Rb2Al2SnSi [P4mm] by r2SCAN meta-GGA -> reflectivity for light of wavelength 450 nm 49 %, reflectivity for light of wavelength 550 nm 43 %, reflectivity for light of wavelength 633 nm 38 %, reflectivity for light of wavelength 650 nm 37 %
intermetallic CaLaPd2Cu2 [No. 164] by r2SCAN meta-GGA -> reflectivity for light of wavelength 450 nm 51 %, reflectivity for light of wavelength 550 nm 49 %, reflectivity for light of wavelength 633 nm 46 %, reflectivity for light of wavelength 650 nm 46 %
intermetallic AuZn2Sn4 [No. 166] by r2SCAN meta-GGA -> reflectivity for light of wavelength 450 nm 73 %, reflectivity for light of wavelength 550 nm 76 %, reflectivity for light of wavelength 633 nm 79 %, reflectivity for light of wavelength 650 nm 79 %
intermetallic TiPd [No. 123] by r2SCAN meta-GGA -> reflectivity for light of wavelength 450 nm 45 %, reflectivity for light of wavelength 550 nm 51 %, reflectivity for light of wavelength 633 nm 57 %, reflectivity for light of wavelength 650 nm 59 %
La2IrGa8 [P4/mmm] by r2SCAN meta-GGA -> reflectivity for light of wavelength 450 nm 63 %, reflectivity for light of wavelength 550 nm 64 %, reflectivity for light of wavelength 633 nm 63 %, reflectivity for light of wavelength 650 nm 63 %
intermetallic Mg2ZrZn4 [No. 71] by r2SCAN meta-GGA -> reflectivity for light of wavelength 450 nm 60 %, reflectivity for light of wavelength 550 nm 58 %, reflectivity for light of wavelength 633 nm 61 %, reflectivity for light of wavelength 650 nm 62 %
intermetallic Ca2Pt2Zn [No. 15] by r2SCAN meta-GGA -> reflectivity for light of wavelength 450 nm 44 %, reflectivity for light of wavelength 550 nm 47 %, reflectivity for light of wavelength 633 nm 49 %, reflectivity for light of wavelength 650 nm 49 %
magnesium zirconium nitride MgZr3N [No. 63] by r2SCAN meta-GGA -> reflectivity for light of wavelength 450 nm 47 %, reflectivity for light of wavelength 550 nm 51 %, reflectivity for light of wavelength 633 nm 57 %, reflectivity for light of wavelength 650 nm 57 %